Calculations on Pt on Ge's site in zinc-blende GeSi (space group F-43m) (in the growth that favours it most) with r²SCAN with HSE06 band edges yield a formation energy (charge 0, Fermi level at VBM) of 1.55 eV and a formation energy (charge -1, Fermi level at VBM) of 2.31 eV.
Calculations on a Mo_Bi center in α-Bi2Mo3O12 (Wyck. 4e, frac. coords 0.09 0.13 0.42, defect's lowest-energy growth limit) with r²SCAN with HSE06 band edges yield a formation energy (charge +1, Fermi level at VBM) of 0.42 eV and a formation energy (charge -3, Fermi level at VBM) of 12.62 eV.
Calculations on Nb on W's site in Sc6WO12 (space group R-3) (in the growth that favours it most) with r²SCAN with HSE06 band edges yield a formation energy (charge -1, Fermi level at VBM) of 2.61 eV.
With r²SCAN with HSE06 band edges, we obtain for a Vac_Ac center in Ac1 F1 S1 (space group P4/nmm, No. 129) (growth conditions giving the lowest defect formation energy) (remark: further charges may be stable) a formation energy (charge +3, Fermi level at VBM) of 0.74 eV.
With r²SCAN with HSE06 band edges, we obtain for an Al_Ge center in Ga2 Ge1 Na2 O6 (space group C2/m, No. 12) (growth conditions giving the lowest defect formation energy) (remark: further charges may be stable) a formation energy (charge 0, Fermi level at VBM) of 1.57 eV and a formation energy (charge -1, Fermi level at VBM) of 3.22 eV.
With r²SCAN with HSE06 band edges, we obtain for a N_O center in Ba2 O5 Y2 (space group C2/m, No. 12) (4i site at (0.34, 0, 0.62), under the growth conditions most favorable for the defect) a formation energy (charge +2, Fermi level at VBM) of -0.40 eV.
Calculations on Pt on Ti's site in rutile TiO2 (space group P42/mnm) (in the growth that favours it most) with r²SCAN with HSE06 band edges yield a formation energy (charge +2, Fermi level at VBM) of -1.09 eV, a formation energy (charge +1, Fermi level at VBM) of -0.41 eV and a formation energy (charge 0, Fermi level at VBM) of 0.42 eV.
Calculations on interstitial Mn in HfO2 (space group Pca21) (in the growth that favours it most) with r²SCAN with HSE06 band edges (remark: further charges may be stable) yield a formation energy (charge +1, Fermi level at VBM) of 0.77 eV.